α-cristobalite SiO2(101) with 4.9 single silanols per nm², reaction Sn-O-H* + Zr(NMe2)4 → Sn-O-Zr(NMe2)3* + HNMe2 (next cycle's ligand exchange; following O-H* + SnCl4 → O-SnCl3* + HCl and then O-SnCl3* + H2O → O-SnCl2(OH)* + HCl and then O-SnCl2(OH)* + H2O → O-SnCl(OH)2* + HCl and then O-SnCl(OH)2* + H2O → O-Sn(OH)3* + HCl; the grafted Sn is bonded to one O and one OH of the surface), 1.63 nm² cell by r2SCAN+rVV10 (remark: the starting surface has a lower form) -> slab HOMO energy vs. vacuum before reaction -7.86 eV, slab LUMO energy relative to vacuum before the reaction step -2.91 eV, E_HOMO − E_vac of the slab after the reaction step with any gaseous product removed -5.43 eV, lowest unoccupied eigenvalue of the final-state slab (E_vac = 0, any gas-phase product removed) -1.69 eV
CH2CHNH2* → CHCHNH2* + H* on the Al-terminated Ni2Al3(10-11) surface by harmonic transition-state theory on r2SCAN+rVV10//rev-vdW-DF2 (remark: the same calculation in rev-vdW-DF2 missed its lab check on barriers; a much lower path may exist) -> lg(k_fwd/s⁻¹) at 200 °C -2.9, lg(k_fwd/s⁻¹) at 300 °C 0.0, lg(k_fwd/s⁻¹) at 400 °C 2.1, log10 of the reverse rate constant in s⁻¹ at 300 °C, per site at unit coverages -0.2, log10 of the probability of reaction per surface impingement from the gas at 300 °C 0.0
C6H6 adsorbed on Ir(100) by optB88-vdW//rev-vdW-DF2 (remark: the same calculation in rev-vdW-DF2 missed its lab check on binding energies) -> Gibbs adsorption energy within the harmonic approximation at 200 °C and 10 Pa -1.62 eV, Gibbs adsorption energy within the harmonic approximation at 300 °C and 10 Pa -1.36 eV, Gibbs adsorption energy within the harmonic approximation at 400 °C and 10 Pa -1.09 eV
cleavage of the Si-N bond in SiF3-N(SiH3)2 (a Si3N4 model cluster) by aqueous F⁻, 4 added explicit waters, c(etchant) = 1 mol/L, associative path instead of the lowest path located by r2SCAN-D4/SMD//B3LYP-D4 (remark: this method missed its lab check; rough, as a constrained structure stands in for a saddle; ωB97M-V's Si-N barriers are far below those from measured etch rates) -> Gibbs free energy barrier at 25 °C (largest rise from the reactants or any preceding minimum) 39.9 kJ/mol
Si (001) 2x1 (clean surface), reaction AlCl3(g) → AlCl2* + Cl* (dissociative adsorption; the two halves go to the two atoms of one dimer) at whichever two nearby dimer atoms give the lowest path (bare Si and bare Si), in-plane supercell area of 2.36 nm² by r2SCAN+rVV10 (remark: the saddle may be that of another motion) -> change in outward dipole moment per cell from the initial surface to the transition state -0.24 e Å, transition-state Hirshfeld charge of the reacting aluminum atom 0.38 e, transition-state Hirshfeld charge of the reacting chlorine atom -0.11 e
P replacing Si near the interface of SiO2 on Si(001), in the silicon, 7.8 Å away from interface 1 by r²SCAN (remark: one site in one model; shallow levels aren't counted) -> defect charge stable across the Si bandgap 1 e
Ruddlesden-Popper Sr5Ti4O13 with 2 Ca for Sr in 2 formula units, lowest arrangement found, stress-free, space group Cc, the ideal Ruddlesden-Popper cell's axes a ≤ b by PBEsol on r2SCAN+rVV10 geometries (remark: this method missed its lab check) -> high-frequency dielectric constant along a 5.84, bb component of the electronic dielectric tensor 5.84, ε_∞ along c 5.66
wurtzite AlN (space group P63mc), Zr on Al's site next to a vacancy of N, charge +1, spin 1/2, about Cs symmetry, nucleus: Al with 3 N at 1.86 to 1.90 Å, 3.04 Å from the atom with the most spin, mean of 2 alike by PBEsol on HSE06 geometries (remark: the isotropic part lacks core polarization) -> isotropic component of the aluminum-27 hyperfine interaction 20.1 MHz, axial part b of the aluminum-27 hyperfine interaction (A∥ = A_iso + 2b) 3.98 MHz
zinc-blende GaP (space group F-43m), Os on Ga's site, net spin 1 μB at charge 0 and 2 μB at charge -1 by HISS + one-dimensional multiphonon theory with HSE06 coupling (remark: the spin is unsure; from an extrapolated curve; other routes probably dominate; such values missed their lab check badly, and real capture can be far faster) -> direct multiphonon-emission cross section for conduction-band electron capture at 300 K, q = 0 1.4e-22 cm²
the reaction AlI3* → AlI2* + I* on Al-terminated γ-TiAl(110) precovered with 8.8 Cl per nm², 1.37 nm² cell by optB88-vdW//rev-vdW-DF2 (remark: the same calculation in rev-vdW-DF2 missed its lab check on clean surfaces' barriers; the surface itself rearranges; the layer rearranges into a higher form than its reference, and a lower one may exist; the layer has a lower arrangement that the search missed; the search may have missed a lower arrangement of the layer; may include a further rebuilding of the surface; the layer is metastable) -> barrier height from the adsorbed reactant to the transition state 0.58 eV
the reaction Al(N(CH3)2)3* → Al(N(CH3)2)2* + N(CH3)2* on Al/Sc-terminated Al3Sc(111) precovered with 3.4 N(CH3)2 per nm², 2.03 nm² cell by r2SCAN+rVV10//rev-vdW-DF2 (remark: the same calculation in rev-vdW-DF2 missed its lab check on clean surfaces' barriers; the layer rearranges into a higher form than its reference, and a lower one may exist; it binds differently on the clean surface) -> transition-state destabilization relative to the clean surface, both energies referenced to the gas (positive = less stable) 1.60 eV
lanthanum volume diffusion in crystalline fcc rhodium by r²SCAN (remark: this method missed its lab check) -> activation energy for migration of the La–vacancy pair on Rh sites 2.06 eV
isolated O2 molecule on an unsupported 1H-MoS2 monolayer containing a one-ring hole (three Mo columns and three S columns removed), chemisorbed in dissociated form by r2SCAN+rVV10 (remark: one such state, which may not be the lowest) -> centre-of-mass height above the mid-plane of the sheet 0.00 angstrom, in-plane distance from the molecule's centre of mass to the defect centre 0.99 angstrom, Bader charge of the molecule's atoms together -1.55 e, shortest interatomic distance between the molecule's oxygen and the sheet's molybdenum 1.71 angstrom, O-O distance between the molecule's formerly bonded atoms 3.297 Å, largest shift in position of a sheet atom 0.17 angstrom
zircon (ZrSiO4), P incorporated on the Si sublattice, total magnetic moment 1 μB for q = 0 and 0 μB for q = -1, metastable configuration at q = 0 by DD-r2SCAN (remark: one charge is never the lowest (negative U); it has rearranged away from the named sites) -> (0/-) charge transition level above the VBM 5.42 eV, (0/-) charge transition level below the CBM 2.26 eV
bulk solid phase of SnF4 (space group I4/mmm), etch reaction SnF4(s) + THF(g) → SnF4(THF)(g) by ωB97M-V//r2SCAN+rVV10 (remark: only r2SCAN+rVV10 has a lab check's verdict) -> overall reaction energy per atom removed 0.84 eV
Mg_1 on clean ZrN(100) by r2SCAN+rVV10 (remark: the program warned about an electronic state) -> minimum adatom–N distance at the TS of the lowest-barrier hop 3.15 angstrom, Δz from the clean surface's topmost atom, at the saddle point of the hop with the lowest activation energy 2.65 angstrom, Bader charge at the transition state of the lowest-barrier hop 0.01 e, adatom spin moment magnitude (Hirshfeld) at the lowest-barrier hopping saddle point 0.14 μ_B